Simulation summary

SiHCl3/Si(100)-(2×1)-Cl (one Cl bonded to each dimer atom), molecular adsorbate, areal density 0.85 nm⁻²; r2SCAN+rVV10 (remark: not checked against measurements); energy of adsorption, negative when adsorption is favorable: -0.27 eV
α-alumina in R-3c, No. 167, interstitial N atom, charge +1, spin 1, about C1 symmetry, nucleus: Al with 5 O at 1.78 to 2.00 Å and 1 N at 1.90 Å, 1.9 Å from the atom with the most spin; r2SCAN on HSE06 geometries (remark: a lower, rearranged state exists; the ground state is unsure); integrated spin magnetization in the atom's Voronoi volume: 0.029 electrons
an O vacancy near the interface of Si2N2O on Si(001), 1.8 Å into the amorphous Si2N2O from interface 2, at a site bonded to 2 Si, Fermi level at the VBM of Si, against O2 molecules; DFT-HSE06 (remark: one site in one model; a lower state of another sort isn't counted; not checked against measurements); ΔE_f, charge state +1: 4.98 eV
the gas-phase dissociative electron attachment e⁻ + MoCl2(NH2) → MoCl2 + NH2⁻; ωB97M-V//ωB97X-D3(BJ) (remark: not checked against measurements); thermochemical threshold E_th(0 K): 2.96 eV
fluorinated β-Ga2O3(010), with 11.6 F per nm², ligand transfer F* + CCl4 → Cl* + CFCl3, which hands Cl to a top Ga atom (originally bonded to 3 F and 2 O), 1.37 nm² cell; r2SCAN+rVV10 (remark: the ligand ends on another atom; the surface is metastable, as it has a lower form); Cl-Ga distance in the product between the atoms that were meant to bond: 3.56 Å
aqueous-phase hydrolysis of the Si-O linkage by water in the Si(OH)3-OSiH3 cluster representing SiO2, associative mechanism, in pure water, 2 extra water molecules treated explicitly; r2SCAN-D4/SMD//B3LYP-D4 (remark: this method missed its lab check); reactant-complex free energy at 25 °C, referenced to the free reactants: 5.5 kJ mol⁻¹; G(TS1) − G(separated reactants) for Si–O formation at 25 °C: 50.4 kJ mol⁻¹; relative Gibbs energy of the intermediate adduct (25 °C, separated reactants taken as zero): 47.8 kJ mol⁻¹; relative Gibbs energy of TS2 at 25 °C (Si-O cleavage and 3 H transfers, separated reactants set to zero): 78.2 kJ mol⁻¹; Gibbs free energy of the product complex relative to the separated reactants at 25 °C: 22.4 kJ mol⁻¹
Ca-Ti co-doped wurtzite GaN with 25% Ca and 25% Ti on the cation sites, relaxed lattice parameters and positions (zero stress), one Ga24Ca12Ti12N48 SQS, no configurational averaging; DFT-PBEsol (remark: not checked against measurements); a-axis length: 3.369 Å; cell length c: 5.235 Å
electron-impact fragmentation of MoO2FCl gas into the cation MoO2F⁺ and the atomic anion Cl⁻; PBE0-D3(BJ)//ωB97X-D3(BJ) (remark: not checked against measurements); thermochemical threshold E_th(0 K): 10.33 eV